First-principles data

Q: What does r2SCAN give for TaNi2Pd (space group P4mm)?
A: The computed band gap Eg is 0.00 eV.

Task: estimate the HSE06 result for MgBe10C4N2 (space group R-3m).
Answer: computed band gap Eg 2.15 eV

Q: What does HSE06 give for CuTaSe2 (space group P63mc)?
A: The computed band gap Eg is 0.27 eV.

Task: estimate the r2SCAN result for Ba6La6RhPd24Zn8 (space group Pm-3m).
Answer: computed band gap Eg 0.00 eV